Sb$_4$Se$_2$STe$_3$ in Cm, #8 by PBEsol → cell volume per atom 28.0 Å³ per atom
Ga$_2$AlAs$_3$ in Imm2, #44, -0.8% uniaxial strain parallel to [010] by PBE (remark: doubtful) → static k value 15.3
TiGeSi$_4$N$_8$ in F$\bar{4}$3m, #216 by PBEsol (remark: doubtful) → m$_e$* 2.00 mₑ
K$_2$AgI$_3$ in P$\bar{3}$m1, #164 by PET-MAD-S 1.6 (machine-learned potential) → B$_0$ 17 GPa
ordered Zr$_{0.25}$Ti$_{0.75}$O$_2$ in C2/m, #12 by r²SCANh → calculated min. direct gap 3.237 eV
L12 ScGa3 in Pm-3m by PBEsol → ΔH$_f$ -0.56 eV/atom
ScLuO$_3$ in R$\bar{3}$c, #167 by LDA → calculated energy band gap 2.94 eV
Zn$_2$HgS$_3$ in P3m1, #156 by Stillinger-Weber (force field) → elastic stiffness constant C$_{44}$ 22.26 GPa
BaPbHf2O6 in P4/mmm by MACE-MPA-0 (machine-learned potential) → cell volume per atom 14.6 Å³ per atom
MoSTe, sheet, under an in-plane biaxial strain of +1.5% by PBEsol → mean nearest-neighbor separation 2.515 Å, geometric thickness (center to center of the outermost atoms) 3.329 Å, shortest Mo nearest-neighbour distance 2.424 Å, longest Mo–X distance (X = first-shell neighbor) 2.697 Å
Y$_4$GaAlAs$_6$ in P3m1, #156 by MACE-MPA-0 (machine-learned potential) (remark: without LO-TO splitting) → highest phonon wavenumber at q = 0 (without LO–TO splitting) 325 cm⁻¹
Fe$_2$CoPd in P4/mmm, #123 by PET-OMat-S (machine-learned potential) → elastic stiffness constant C$_{44}$ 90.05 GPa
ordered Cd$_{0.5}$Hg$_{0.5}$Te in Pmc2$_1$, #26, +1.2% uniaxial strain parallel to [100] by Stillinger-Weber (force field) → strain-induced change in total energy 0.706 meV atom⁻¹, uniaxial normal stress (compression negative) 0.533 GPa
Hf$_5$Al$_2$C$_3$ in R$\bar{3}$m, #166, (0001) biaxial strain, ε = -2.4% by PBE → a-axis lattice constant 3.205 Å, lattice constant c 51.74 Å, crystallographic density D$_x$ 10.63 g/cm^3, mean nearest-neighbor separation 2.389 Å, shortest C nearest-neighbour distance 2.207 Å, longest C–X distance (X = first-shell neighbor) 2.320 Å
AlInO$_3$ in R3c, #161 by LAK → m$_h$* (harmonic average over directions) 2.901 mₑ
LiCNi3 in Pm-3m by AM05 (remark: doubtful: it includes the strain energy of another functional's geometry) → ΔH$_f$ -0.02 eV/atom